First-principles data

Within r2SCAN+rVV10, a surface F atom (bonded to Hf, and to Ta of the adsorbate; 0.1 Å above the adsorbate-free surface's top heavy atom) beside intact adsorbed TaCl5 on fluorinated monoclinic HfO2(-111), with 18.3 F per nm² (coverage 0.76 per nm²) (remark: the surface is metastable, as it has a lower form; partly dissociated, with a bond stretched by over 18%; a bond of the surface opens) is found to have a length of the F–Hf bond of 2.08 Å and a fluorine–tantalum bond distance to the adsorbate of 2.07 Å.